[revPBE0] rhombohedral CdB2PbO6 (No. 148): lowest q = 0 optical phonon frequency ν_opt (minus sign if imaginary) = 114.6 cm^-1
[rSCAN] orthorhombic ordered TiSi0.5Ge0.5 (No. 65): E_f = -0.51 eV atom⁻¹
[hybrid DFT (HSE06)] tetragonal NaLuO2 (No. 141), lattice parameters set to NaYO2 values: calculated band gap = 5.36 eV
[GFN1-xTB (tight binding)] orthorhombic Ti3MoC2N2 (No. 65): cell volume per atom = 9.5 A^3/atom
[optB86b-vdW] orthorhombic SrLuCo4Ge4 (No. 65) (remark: doubtful: it includes the strain energy of another functional's geometry): mixing enthalpy with respect to I4/mmm LuCo2Ge2 and I4/mmm SrCo2Ge2 = 27.50 meV per atom
[hybrid DFT (HSE06)] tetragonal EuNiGe3 (No. 107): density of states within about 0.2 eV of the Fermi energy = 0.272 states/eV per atom, electron spin polarization in an energy window around EF = 3.59 %, max. atomic spin moment ms = 6.923 Bohr magnetons
[optB88-vdW] tetragonal SrGaAlS4 (No. 125): E_f = -1.57 eV atom⁻¹
[GFN1-xTB (tight binding)] rock-salt TiN (Fm-3m), +2% biaxial strain in the (111) plane: energy relative to the unstrained structure = 9.356 meV per atom, mean biaxial stress (tension positive) = 7.287 GPa
[PBEsol+SOC] orthorhombic TaPt (No. 38): density of states within about 0.2 eV of the Fermi energy = 0.817 states/eV per atom
[SOGGA11] tetragonal W2SiP (No. 99) (remark: without LO-TO splitting): highest phonon wavenumber at q = 0 (without LO–TO splitting) = 350 cm^-1
[MS2] tetragonal AgPt2Zn (No. 119): density of states within about 0.2 eV of the Fermi energy = 0.556 states/eV per atom, average Fermi velocity = 4.552 10⁵ m/s
[r2SCAN+D3(BJ)-ATM] trigonal ordered BeCd0.5Zn0.5O2 (No. 156): electron effective mass = 0.40 m_0
[PET-OMat-S (machine-learned potential)] cubic NbIrPb (No. 216): lowest q = 0 optical phonon frequency ν_opt (minus sign if imaginary) = 153.9 cm^-1
[MS0] tetragonal Li5PTe (No. 123): calculated band gap = 1.59 eV
[SevenNet-l3i5 (machine-learned potential)] trigonal InGa2N2As (No. 156), +2.4% (10-10) biaxial strain (remark: without LO-TO splitting): highest phonon wavenumber at q = 0 (without LO–TO splitting) = 490 cm^-1
[AM05] orthorhombic In2GaBAs4 (No. 25): E_f = -0.05 eV atom⁻¹